Formula & Space group & System & Method & Remark & Result \\
\hline
Ti3ZnAl & Cmcm, No. 63 & (010) surface, film thickness 10.3 Å & vdW-DF-cx & - & DOS within ~0.2 eV of E_F 1.605 states/eV per atom \\
ditantalum silicide (Ta2Si) & I4/mcm, No. 140 & Zn-on-Si substitution, 1 of 8 replaced & PET-OMat-S (machine-learned potential) & - & ΔE_sub 1.66 eV \\
ordered Hg0.25Zn0.75S0.75Se0.25 & R3m, No. 160 & neutral Zn-on-Hg antisite defect, 32-atom supercell, referenced to the pure elements & SevenNet-l3i5 (machine-learned potential) & - & E_f -1.42 eV \\
Ba2Au3Zn4Ge & P-4m2, No. 115 & Ag-on-Au substitution (5-fold site), 6.67% Ag substitution & HSEsol & - & DOS within ~0.4 eV of E_F 0.392 states/eV per atom \\
Zr2VSe6 & R-3, No. 148 & - & LDA & - & DOS within ~0.4 eV of E_F 0.503 states/eV per atom; spin polarization P close to the Fermi level 58.03 %; maximum atom-resolved spin moment 1.052 μ_B \\
Zr6NbRh5 & Immm, No. 71 & (001) surface, film thickness 20.6 Å & PET-OMat-S (machine-learned potential) & - & surface energy 1.40 J/m^2 \\
RhPt2Sn4 & R-3m, No. 166 & - & r²SCAN & - & heat of formation -0.49 eV per atom \\
ZrTa2C & Cmmm, No. 65 & (100) surface, film thickness 9.6 Å & r2SCAN+rVV10 & - & electron work function 4.55 eV \\
Fe2NiAs & I-4, No. 82 & - & r²SCAN & - & calculated bandgap 0.00 eV \\
TaMo4S6Se4 & Cm, No. 8 & Bi-on-Se substitution (site 2 of 4), 1 of 8 replaced & r²SCAN & doubtful: it includes the strain energy of another functional's geometry & ΔE_sub 2.14 eV \\
RbCeS2 & R-3m & - & r²SCAN & - & maximum atom-resolved spin moment 0.980 μ_B \\
TiMnPtAl & F-43m & (110) surface, 8.5 Å film & LDA & doubtful & net spin moment 0.48 Bohr magnetons per atom \\
ordered Ba0.5Ca0.5AuSb & C2/m, No. 12 & - & SevenNet-0 (machine-learned potential) & - & cell volume per atom 28.7 Å³/atom \\
Ba2Ag4SnGe3 & P-4m2 & neutral Sn vacancy, 40-atom cell & r²SCAN & - & DOS within ~0.4 eV of E_F 0.493 states/eV per atom \\
InGaBP3 & Cm, No. 8 & - & LDA & - & directionally averaged hole effective mass (harmonic mean) 0.210 m_e \\
ScCoBN & P4/nmm & neutral Co-on-Sc antisite, 32-atom cell & LDA & - & DOS within ~0.4 eV of E_F 0.472 states/eV per atom; spin polarization P close to the Fermi level -7.89 %; maximum atom-resolved spin moment 2.035 μ_B \\